| Compound | Symmetry | Case | Functional | Remark | Thermoelectric power (TEP) at 300 K with doping of 1e+18 per cubic centimetre [uV/K] | Thermoelectric power (TEP) at 300 K with doping of 1e+19 per cubic centimetre [uV/K] | Thermoelectric power (TEP) at 300 K with doping of 1e+20 per cubic centimetre [uV/K] | Thermoelectric power (TEP) at 300 K with doping of 1e+21 per cubic centimetre [uV/K] |
|---|---|---|---|---|---|---|---|---|
| Ca2AlTaO6 | P21/c | holes | r²SCAN+SOC | - | 784 | 586 | 388 | 198 |
| PbC12N4H10Cl2 | P-1, #2 | holes | HSE06+SOC | - | 691 | 493 | 295 | 99 |
| InSbTe2 | R3m, #160 | conduction-band electrons | r²SCAN+SOC | The undoped crystal's own electrons and holes change the coefficient by 10 μV/K or more up to 10²⁰ per cm³ at 300 K, up to 10²⁰ at 600 K and up to 10²⁰ at 900 K, and the second set's often at heavier doping and lower temperature too. Those values, of which some even have their sign reversed, hang on the overlap, and on giving electrons and holes the same relaxation time. r2SCAN can close a real gap. HSE06 gives these bands no gap | 14 | 7 | -44 | -42 |
| barium lutetium bismuth oxide (Ba2LuBiO6) | R-3, #148 | holes | r²SCAN+SOC | - | 737 | 539 | 344 | 162 |